DFT results

Co₃GePd₃Si₂ (space group #174) by MACE-MPA-0 (machine-learned potential) → lowest optical phonon frequency at Γ (imaginary shown as negative) 99.30 cm-1
B1 CSi by DFT-PBEsol → ρ 4.033 g/cm^3, ⟨dNN⟩ 2.021 Å, length of lattice vector a 4.042 Å, shortest Si nearest-neighbor distance 2.021 Å; vs expt.: CSi (4H, P63mc): density = 3.21 g/cm³